Simulation summary

| Crystal | Space group | System | Functional | Result |
|---|---|---|---|---|
| Ca2SbH | Cmcm, no. 63 | - | HSE | theoretical band gap 1.5 eV |
| IrMn5(131) | Cmmm, no. 65 | - | r²SCAN | surface formation energy 1.8 J/m^2 |
| FeNb2B2(110) | P4/mbm, no. 127 | - | r²SCAN | surface formation energy 3.4 J/m^2 |
| Na2SiTeO6 | R3, no. 146 | - | HSE | theoretical minimum direct energy gap 5.40 eV; theoretical band-gap energy (incl. SOC) 5.26 eV |
| silver chromium diselenide | R3m, no. 160 | - | r2SCAN+rVV10 | theoretical density 6.33 g/cm³; decomposition energy ΔEd (compound minus competing phases) 1 meV/atom; crystal binding energy relative to isolated atoms 3.65 eV/atom |
| LiMn2N3 | Cmc21 | - | r2SCAN+DMFT at 600 K | fractional character of one magnetic ion type at the poorer band-gap edge from DMFT 0.00 % |
| Sb2TeI | R-3m, no. 166 | - | r2SCAN+rVV10 | ΔHf -0.2 eV/atom |
| NiFe3Si | R3m, no. 160 | - | r²SCAN | theoretical density 7.54 g/cm³; decomposition energy ΔEd (compound minus competing phases) 17 meV/atom; crystal binding energy relative to isolated atoms 4.90 eV/atom; Fermi-level density of states 0.35 per eV per atom |
| CoSeO4·5H2O | P-1 | - | r2SCAN+rVV10 | bulk modulus B0 39 GPa |
| Mn3Al2B2 | Cmmm | (131) surface | r²SCAN | surface formation energy 1.9 J/m^2 |
| Ir2Si3 | R-3c, no. 167 | - | derived from r2SCAN and from the RPA on formation and cohesion (on r2SCAN's orbitals) | absolute deviation of the functional's formation energy E_f from the RPA value 0.103 eV/atom |
| Y2SeS2 | Pnma, no. 62 | - | HSE | theoretical band gap 1.4 eV |